Crystal	Space group	Method	Remark	Static k value
CaClBr	P21/m, no. 11	PBEsol	-	7.1
Pb2SrRb2Se4	C2/m, no. 12	PBEsol	doubtful	13.1
InAg2BS4	I-4, no. 82	r²SCAN	-	9.9
GaAlF6	R-3, no. 148	PBEsol	-	5.7